Calculations on a short-circuited Al(111)/wurtzite Al$_{0.67}$Sc$_{0.33}$N(0001)/Al(111) capacitor (8 cation planes thick, ordered alloy with zigzag chains of the rarer cation, fcc Al strained to fit the film, abrupt single-domain model, with 1/3 H added for each outermost cation at its top interface, at the bottom electrode) with LDA on r2SCAN+rVV10 geometries (remark: the same calculation in r2SCAN+rVV10 missed its lab check; an electrode reconstructed; includes any change in the interface's bonding) yield a change in the interfacial barrier E$_C$ − E$_F$ on ferroelectric switching (P away from minus toward the electrode) of -0.29 eV.
With r2SCAN with a full core hole, we obtain for an O atom (neighbours Ga at 1.85 Å (which has 4 O), Zn at 1.89 Å (4 O), Zn at 1.94 Å (4 O)) in amorphous InGaZnO_x (In/Ga/Zn molar ratio 1/3/6) (pristine, quenched model 3, 1 eV broadening, energies calibrated against the measured ZnO peak) (remark: not checked against measurements; a learned potential made the glass) an oxygen K-edge photoabsorption cross section at peak 1 of 4 of 1.16 Mb, a cross section at the 2nd of 4 maxima in the O K-edge NEXAFS of 0.74 Mb, an oxygen K-edge X-ray absorption cross section at peak 3 of 4 of 0.43 Mb and an O K-edge XAS intensity at the top of peak 4 of 4 (as a cross section) of 0.47 Mb.
With HSE06-D3(BJ)//r2SCAN+rVV10, we obtain for the reaction Hf* + 4 F* + 4 Hacac(g) → Hf vacancy + Hf(acac)4(g) + 4 HF(g) at a top Hf atom (originally bonded to already come out onto the surface, 6.3 Å from its site, and has 6 F) on m-HfO$_2$($\bar{1}$11) fluorinated to 18.3 F per nm² (with surface reconstruction, 1.31 nm² surface cell) (remark: r2SCAN+rVV10 missed its lab check on which materials etch; the surface has many rebuilt forms, and lower ones may exist; the surface is metastable, as it has a lower form) an overall reaction energy per atom removed of 2.70 eV.
With optB88-vdW//rev-vdW-DF2, we obtain for the reaction MoH(NH3)Cp2* → MoH(NH2)Cp2* + H* on Mo/N-terminated β-Mo2N(001) (remark: this method puts whole depositions too far uphill) a ΔE$_r$ (each adsorbed species calculated separately) of -0.82 eV.
With PBEsol ΔSCF on HSE06 geometries, we obtain for a Si atom (bonded to 4 O at 1.60 to 1.63 Å; 6.0 Å into the amorphous SiO2 from the interface at the N face (000-1) of Al0.25Ga0.75N) in a stack of SiO$_2$ on polar Al$_{0.25}$Ga$_{0.75}$N surfaces (remark: atoms' shifts narrowly missed their lab check; one small model of the interface; the frozen core made Si's shifts 12% too large in test molecules) a Si 2p XPS peak shift towards higher binding energy from the average position inside the amorphous SiO$_2$ of -0.03 eV, a Si 2p BE shift due to initial-state effects, relative to the average BE inside the a-SiO$_2$ layer of -0.02 eV and a ΔBE(Si 2p) from final-state screening (vs. a-SiO$_2$ interior average) of -0.01 eV.
With rev-vdW-DF2, we obtain for a single Ti-for-Al substitution 2.2 Å under the mixed Al–Ir termination of IrAl(110) (remark: this method missed its lab check on pure metals) a substitution energy of Ti for Al relative to bulk Ti and bulk Al of -0.32 eV and a seg. energy (ref. like site at depth 4.4 Å, negative favors this site) of -0.28 eV.
With DD-PBE0 on HSE06 geometries, we obtain for Al on Si's site next to N on O's site in alpha-quartz SiO2 (P3221) (charge 0, spin 1, about C1 symmetry) (remark: such values missed their lab check; not corrected for spin contamination; values under 150 MHz may be the supercell's) an electron spin dipole-dipole part of the fine-structure parameter D of 52677 MHz and a magnitude of the zero-field splitting parameter E (spin-spin contribution only) of 67 MHz.
With r2SCAN+rVV10, we obtain for the reaction Co* + H(Me2amd)(g) → Co(Me2amd)(g) + 0.5 H2(g) (Me2amd = N,N'-dimethylacetamidinate) at the added Co atom (originally bonded to 3 Co) on Co(0001) + adatom (surface area of 1.31 nm² per cell) (remark: not checked against measurements) an overall reaction energy per atom removed of 2.90 eV.
Calculations on gaseous Zr(NMe2)2 (name: bis(dimethylamido)zirconium) with binary-encounter-Bethe (BEB) theory on Hartree-Fock orbitals with an ωB97M-V threshold (remark: not checked against measurements; its ionization threshold is unsure; Hartree-Fock's electronic state may differ from DFT's; a ground state's spin is unsure; spin-contaminated) yield a Maxwellian-averaged ionization rate coefficient at an electron temperature of 2 eV of 2.8e-15 m³/s, a Maxwellian-averaged ionization rate coefficient at an electron temperature of 3 eV of 1.1e-14 m³/s, a Maxwellian-averaged ionization rate coefficient at an electron temperature of 5 eV of 4.5e-14 m³/s and a Maxwellian-averaged ionization rate coefficient at an electron temperature of 10 eV of 1.8e-13 m³/s.
Calculations on cleavage fracture on (100) planes in TiO$_2$ (titanium dioxide) (P4$_2$/mnm) (rutile phase, oxygen termination on both faces, cut through a 0.50 Å interlayer gap) with PBEsol on rescaled r2SCAN geometries (remark: not checked against measurements) yield a relaxed work of separation W$_{sep}$ in the 1×1 surface cell (both surfaces combined) of 1.641 J/m², an unrelaxed work of separation (both surfaces combined) of 3.24 J/m² and a rigid-block cohesive strength estimated at the separation of maximum traction in r2SCAN of 25.7 GPa.
With HSE06-D3(BJ)//r2SCAN+rVV10, we obtain for the etch step (*Si)3Si• + CH3F(g) → (*Si)3SiF + CH3(g) (the dangling bond taking F from CH3F) on H/Si(111) at a coverage of one H on every top-layer Si atom (simulation cell of 1.15 nm²) (remark: this method missed its lab check on barriers; semilocal DFT tends to lower or remove radicals' barriers) an activation energy E$_a$ with respect to the adsorbed reactant state of 0.97 eV, a ΔE$_{TS}$ vs. isolated reactants of 0.83 eV, an energy barrier for the back reaction from the adsorbed product complex of 1.74 eV and a maximum energy increase from any state to any later state along the reaction path, counting desorption of 0.97 eV.
With RPBE, we obtain for MeNH2 adsorbed on bare NiAl(110) (adsorbed without dissociation, 1.08/nm²) (remark: the same calculation in r2SCAN+rVV10 missed its lab check) an adsorption energy E$_{ads}$ (negative = exothermic) of -0.57 eV.
With r2SCAN-D4//ωB97X-D3(BJ), we obtain for gaseous Ru(acac)2(CO)2 (name: bis(acetylacetonato)dicarbonylruthenium) (remark: not checked against measurements) a vertical ionization potential of 7.42 eV, an adiabatic ionisation energy of 7.25 eV, an adiabatic electron affinity (EA_a) of 0.82 eV and a vertical electron detachment energy of the anion of 2.31 eV.
Calculations on an O atom (bonded to 1 In and 2 Ga; 2.82 Å from the defect) at interstitial H (charge -1; as a hydroxyl; nearest metals Ga at 2.3 Å, In at 2.6 Å, In at 2.7 Å, Ga at 2.7 Å and In at 2.9 Å) in amorphous InGaZnO_x (In/Ga/Zn molar ratio 2/2/1) with r2SCAN meta-GGA (remark: not checked against measurements; a learned potential made the glass; the structure isn't a minimum in HSE06; metals trap two of the electrons, and in HSE06 such forms are almost never as stable as charge +1; without the cell's charged background, about 0.2 eV higher per unit of positive charge; with the core hole its sign may differ) yield an O 1s XPS binding energy shift (initial-state approximation) referenced to the mean of all O sites in the defect-free film of 0.05 eV and an initial-state O 1s core-level binding energy shift relative to the same atom in the defect-free structure of -0.08 eV.
Calculations on loss of one H atom from adsorbed CH$_2$CNH to the surface, forming CH$_2$CN* and H*, on Al-terminated RuAl(100) with harmonic transition-state theory on r2SCAN+rVV10//rev-vdW-DF2 (remark: the same calculation in rev-vdW-DF2 missed its lab check on barriers) yield a log10 of the forward rate constant in s⁻¹ at 200 °C of -3.4, a log10 of the forward rate constant in s⁻¹ at 300 °C of -0.4, a log10 of the forward rate constant in s⁻¹ at 400 °C of 1.8, a log10 of the reverse rate coefficient in s⁻¹ per surface site at 300 °C, for unit coverages of the reacting species of 0.1 and a base-10 logarithm of the reactive sticking coefficient at 300 °C of 0.0.
With ωB97X-D3(BJ), we obtain for the transition state of the gas-phase ligand exchange BCl3 + Al(N(CH3)2)3 → BCl2N(CH3)2 + Al(N(CH3)2)2Cl (singlet path, step 2 of 2) a separation of the aluminum and chlorine atoms between which the reaction forms a bond of 2.21 angstrom and a Mayer bond order for the aluminum–chlorine bond established in the course of the reaction of 0.81.
With DLPNO-CCSD(T)/CBS//B3LYP-D4 plus ωB97M-V/SMD solvation, we obtain for the aqueous cleavage of the Si-H bond of SiH(SiH3)2-H (a cluster model of silicon) by HF with H3O⁺ (reactants plus 3 explicit H2O, preformed etchant complex conc. 1 M, direct non-adduct route) (remark: this method missed its lab check) a ΔG‡ at 25 °C (maximum rise in G from the reactants or any prior minimum) of 112.6 kJ/mol and a common logarithm of the transition-state theory (TST) rate per bond per second with 1 molar pre-associated etchant at 25 °C of -6.9.
Calculations on the reaction SbOF$_3$⁺(g) → SbOF$_2$⁺(g) + F(g) with ωB97M-V//ωB97X-D3(BJ) (remark: not checked against measurements; unsure, as CCSD(T) disagrees; a ground state's spin is unsure) yield a D(0 K) of 3.14 eV.
With RPBE//rev-vdW-DF2, we obtain for the step in which adsorbed TiF$_4$ and adsorbed AlI$_3$ react to give adsorbed AlFI$_3$ and adsorbed TiF$_3$ on Al-terminated Al$_3$Ti(110) (remark: this method puts whole depositions too far uphill) a ΔE$_r$ (each adsorbed species calculated separately) of 1.01 eV.
With PBE0-D3(BJ), we obtain for gaseous Si(tBu)(NMe2)3 a molecular dipole of 0.39 D, an energy of the highest-lying occupied molecular orbital of -6.00 eV, a calculated ΔE$_{HOMO}$-LUMO of 5.74 eV, a zero-point correction of 974.6 kJ/mol, a standard absolute molar entropy, 298 K of 594 J/(mol K) and a harmonic frequency of the mode with the highest IR intensity of 1019 cm-1.
With CCSD(T)//ωB97X-D3(BJ), we obtain for the gas-phase dissociative electron attachment e⁻ + GeCl2(OH) → GeCl(OH) + Cl⁻ (remark: not checked against measurements) a thermochemical threshold E$_{th}$(0 K) of -1.76 eV.
With LAK on r2SCAN geometries, we obtain for a Zn atom (bonded to 4 O; 3.85 Å from the defect) at an O vacancy holding two H (charge +2; as one H on metal and a hydroxyl; the missing O was bonded to 3 In and 1 Ga; nearest metals Ga at 1.8 Å, In at 2.3 Å, In at 2.3 Å, In at 2.3 Å and In at 3.5 Å) in amorphous In-Ga-Zn oxide (In:Ga:Zn = 5:1:3) (remark: such values missed their lab check; a learned potential made the glass) a nuclear quadrupole coupling constant C_Q of ⁶⁷Zn of 26.7 MHz.
Calculations on N-site H at a full basal ⟨a⟩ screw dislocation in GaN (gallium nitride) (P6$_3$mc) (Burgers vector 1/3⟨11-20⟩, line along ⟨11-20⟩, core structure: shuffle set, in the middle of a six-membered ring, one defect per 12.7 Å of line) with HSE06 on r2SCAN geometries (remark: not checked against measurements) yield a thermodynamically stable defect charge state at the core, midgap Fermi level of 2 e, a thermodynamically stable defect charge state in bulk, midgap Fermi level of 2 e, an ε(+2/0) − E$_{VBM}$,bulk at the core of 1.81 eV and an ε(+2/0) − E$_{VBM}$ in the bulk of 2.31 eV.
Calculations on Se replacing Si in zinc-blende SiGe (ordered alloy, ground-state structure in each charge state) with HSE06 hybrid DFT (remark: not checked against measurements) yield a shift of the defect formation energy on -1.5% hydrostatic volume change, q = +2, Fermi level pinned at the valence band maximum of 76 meV, a shift of the defect formation energy on +1.5% hydrostatic volume change, q = +2, Fermi level pinned at the valence band maximum of -75 meV, a ΔE$_{form}$ (-2% biaxial strain, (001) plane, q = +2, E$_F$ at VBM) of 316 meV, a ΔE$_{form}$ (+2% biaxial strain, (001) plane, q = +2, E$_F$ at VBM) of 205 meV, a formation energy relative to the unstrained crystal at -1% strain under [110] uniaxial stress, charge +2, Fermi energy at the valence band edge of 172 meV and a formation energy relative to the unstrained crystal at +1% strain under [110] uniaxial stress, charge +2, Fermi energy at the valence band edge of 50 meV.